DFT results

Fe5PtPdNi3 (Amm2), (010) face, t_film = 5.4 Å by BLYP -> work function Φ 4.22 eV
Hf4NbC4N (R-3m), point defect Zr_Hf (next to 6 C), site fraction 1/16 by PBEsol -> density of electronic states g(E) within roughly 0.4 eV on either side of the Fermi level 0.231 states/eV per atom
In3GaO6 (R-3) by DD-RSH-CAM -> calculated largest gap near E_F 4.165 eV, calculated energy gap between occupied and unoccupied states 4.165 eV
WO2F2 (Cc), sheet, 1 layer by LDA -> calculated direct gap E_g,dir 3.111 eV
Y4CoPd (C2/c) by mBEEF -> density of electronic states g(E) within roughly 0.4 eV on either side of the Fermi level 1.072 states/eV per atom
K2MgCoH6 (P-3), neutral point defect H_i, 30-atom cell, chemical potentials of the pure elements by r2SCAN -> energy of formation -0.38 eV
YTeBr (Pmmn) by LDA (remark: doubtful) -> m_e* 1.32 m_e
Rb2CaZn2Se4 (C2/m), (010) surface, 4.1 Å film by HSE06 -> ionization potential 5.02 eV